{"compound": "MoV", "space_group": "P4/nmm", "system": "superlattice with a 4 + 4 repeat", "method": "DFT-PBEsol", "300 K lattice-scattering resistivity in the basal plane [uOhm cm]": 10.11, "c-axis electron-phonon resistivity at 300 K [uOhm cm]": 14.13, "λ_e-ph": 0.537, "mean free path of electrons at 300 K [nm]": 7.088}
{"compound": "PtZr4Ge", "space_group": "I422", "method": "DFT-r2SCAN", "300 K lattice-scattering resistivity in the basal plane [uOhm cm]": 106.6, "c-axis electron-phonon resistivity at 300 K [uOhm cm]": 74.58, "λ_e-ph": 0.681, "mean free path of electrons at 300 K [nm]": 1.940}
{"compound": "MoZr3C2N2", "space_group": "P-6m2", "method": "DFT-r2SCAN", "300 K lattice-scattering resistivity in the basal plane [uOhm cm]": 49.24, "c-axis electron-phonon resistivity at 300 K [uOhm cm]": 50.40, "λ_e-ph": 0.353, "mean free path of electrons at 300 K [nm]": 7.277}
{"compound": "Mo2TiHf", "space_group": "P4/mmm", "method": "DFT-PBEsol", "remark": "doubtful", "300 K lattice-scattering resistivity in the basal plane [uOhm cm]": 43.05, "c-axis electron-phonon resistivity at 300 K [uOhm cm]": 45.11, "λ_e-ph": 2.157, "mean free path of electrons at 300 K [nm]": 1.214}
{"compound": "NbV5", "space_group": "P-3m1", "method": "DFT-PBEsol", "remark": "doubtful", "300 K lattice-scattering resistivity in the basal plane [uOhm cm]": 42.49, "c-axis electron-phonon resistivity at 300 K [uOhm cm]": 37.34, "λ_e-ph": 1.375, "mean free path of electrons at 300 K [nm]": 1.469}
{"compound": "AlZr6In", "space_group": "P4/mmm", "method": "DFT-r2SCAN", "300 K lattice-scattering resistivity in the basal plane [uOhm cm]": 42.44, "c-axis electron-phonon resistivity at 300 K [uOhm cm]": 45.69, "λ_e-ph": 0.436, "mean free path of electrons at 300 K [nm]": 4.002}
{"compound": "fcc Au", "system": "(111) plane strained biaxially by +1.5%", "lab value": "unstrained Au (Fm-3m): resistivity = 2.35 μΩ cm (bulk), electron–phonon coupling constant = 0.13 (femtosecond pump-probe reflectivity); unstrained Au (fcc, Fm-3m): resistivity = 2.22 μΩ cm (298 K)", "method": "DFT-r2SCAN", "remark": "doubtful: the k-mesh, or the interpolation on it, may be too coarse", "300 K lattice-scattering resistivity in the basal plane [uOhm cm]": 3.103, "c-axis electron-phonon resistivity at 300 K [uOhm cm]": 2.800, "λ_e-ph": 0.220, "mean free path of electrons at 300 K [nm]": 29.60}
{"compound": "Cu3Sn", "space_group": "I4/mmm", "system": "on the lattice of Cu3Ge", "lab value": "unstrained Cu3Sn (ε, orthorhombic, Cmcm): resistivity = 8.8 μΩ cm", "method": "DFT-PBEsol", "300 K lattice-scattering resistivity in the basal plane [uOhm cm]": 3.172, "c-axis electron-phonon resistivity at 300 K [uOhm cm]": 3.598, "λ_e-ph": 0.167, "mean free path of electrons at 300 K [nm]": 28.48}